First-principles data

## Sc4Cu2ZnGa [No. 166]
r²SCAN results
real permittivity ε′ at 633 nm: 2.3
imaginary part of the dielectric constant at a wavelength of 633 nm: 13

## Co2PdPtSi2 [No. 99]
r²SCAN results
real permittivity ε′ at 633 nm: 11
imaginary part of the dielectric constant at a wavelength of 633 nm: 16

## Ag5Au5Sn2 [C2/m]
r²SCAN results
real permittivity ε′ at 633 nm: -19
imaginary part of the dielectric constant at a wavelength of 633 nm: 14

## La2Pd2In [No. 65]
r²SCAN results
real permittivity ε′ at 633 nm: -1.1
imaginary part of the dielectric constant at a wavelength of 633 nm: 14

## ScHf2 [No. 15]
r²SCAN results
real permittivity ε′ at 633 nm: 7.1
imaginary part of the dielectric constant at a wavelength of 633 nm: 19

## BaCa2Mg2Ga2 [R-3m]
r²SCAN results
real permittivity ε′ at 633 nm: 2.9
imaginary part of the dielectric constant at a wavelength of 633 nm: 19

## RhPd3Pt4 [Immm]
r²SCAN results
real permittivity ε′ at 633 nm: -25
imaginary part of the dielectric constant at a wavelength of 633 nm: 17

## Sr2PdGaN [No. 11]
r²SCAN results
real permittivity ε′ at 633 nm: 3.1
imaginary part of the dielectric constant at a wavelength of 633 nm: 2.9

## La3Ga5 [No. 63]
r²SCAN results
real permittivity ε′ at 633 nm: 0.08
imaginary part of the dielectric constant at a wavelength of 633 nm: 22

## Pd8Sb2Te [No. 12]
r²SCAN results
real permittivity ε′ at 633 nm: -3.5
imaginary part of the dielectric constant at a wavelength of 633 nm: 14

## Y5Br8 [No. 12]
r2SCAN+rVV10 results
real permittivity ε′ at 633 nm: 3.8
imaginary part of the dielectric constant at a wavelength of 633 nm: 8.0

## Hf4AlP [No. 124]
r²SCAN results
real permittivity ε′ at 633 nm: 3.6
imaginary part of the dielectric constant at a wavelength of 633 nm: 20

## BaZn3P3 [Pm-3n]
r²SCAN results
real permittivity ε′ at 633 nm: 6.3
imaginary part of the dielectric constant at a wavelength of 633 nm: 1.6

## LaYCuSi3 [Fmmm]
r²SCAN results
real permittivity ε′ at 633 nm: 4.1
imaginary part of the dielectric constant at a wavelength of 633 nm: 20

## Fe4Co [R-3m]
r²SCAN results
real permittivity ε′ at 633 nm: -2.4
imaginary part of the dielectric constant at a wavelength of 633 nm: 20

## Ca2InSn5 [No. 55]
r²SCAN results
real permittivity ε′ at 633 nm: -29
imaginary part of the dielectric constant at a wavelength of 633 nm: 21

## Y3Mg3RhAu2 [P-62m]
r²SCAN results
real permittivity ε′ at 633 nm: -5.8
imaginary part of the dielectric constant at a wavelength of 633 nm: 16

## BaIn6 [No. 63]
r²SCAN results
real permittivity ε′ at 633 nm: -8.6
imaginary part of the dielectric constant at a wavelength of 633 nm: 31

## SrPt2Ga5 [No. 71]
r²SCAN results
real permittivity ε′ at 633 nm: -11
imaginary part of the dielectric constant at a wavelength of 633 nm: 25

## ScTiCu4ZnGa [No. 123]
r²SCAN results
real permittivity ε′ at 633 nm: -0.09
imaginary part of the dielectric constant at a wavelength of 633 nm: 12

## Zr3PtAl3Si2 [No. 189]
r²SCAN results
real permittivity ε′ at 633 nm: 5.9
imaginary part of the dielectric constant at a wavelength of 633 nm: 25

## Sc6SiTe3Se2 [No. 12]
r²SCAN results
real permittivity ε′ at 633 nm: 4.5
imaginary part of the dielectric constant at a wavelength of 633 nm: 7.5

## LaCu4P3 [No. 123]
r²SCAN results
real permittivity ε′ at 633 nm: -2.9
imaginary part of the dielectric constant at a wavelength of 633 nm: 8.5

## Y2Pt3GaSn4 [No. 115]
r²SCAN results
real permittivity ε′ at 633 nm: 3.2
imaginary part of the dielectric constant at a wavelength of 633 nm: 21